First-principles data

| Compound | Symmetry | Method | Density [g/cm³] | Energy above competing phases [meV/atom] | Cohesive energy [eV/atom] |
|---|---|---|---|---|---|
| Cs<sub>3</sub>AgSe | #62 | DFT (r2SCAN) | 3.41 | 126 | 2.13 |